W2As3 (C2/m), Si substituting for As (site 2 of 3), 8.33% Si; PBE; near-Fermi-level density of states (DOS, window half-width ≈ 0.4 eV): 0.412 states/eV per atom
BaTaNb2O6 (Amm2); LDA; near-Fermi-level density of states (DOS, window half-width ≈ 0.4 eV): 0.332 states/eV per atom
ordered LaMg0.5Zn0.5 (P4/mmm); PBE; near-Fermi-level density of states (DOS, window half-width ≈ 0.4 eV): 1.008 states/eV per atom; Hill-averaged shear modulus G_H: 22.25 GPa; Hill-averaged Young's modulus: 56.06 GPa; alloy formation enthalpy from the Pm-3m parent compounds LaZn and LaMg: 26.94 meV atom⁻¹; Hill-averaged Poisson ratio: 0.260; v_L (polycrystal): 3.596 km s⁻¹
ordered Hf0.25Ti0.5Zr0.25Se1.75Te0.25, nanosheet; PBE (remark: doubtful); near-Fermi-level density of states (DOS, window half-width ≈ 0.4 eV): 0.237 states/eV per atom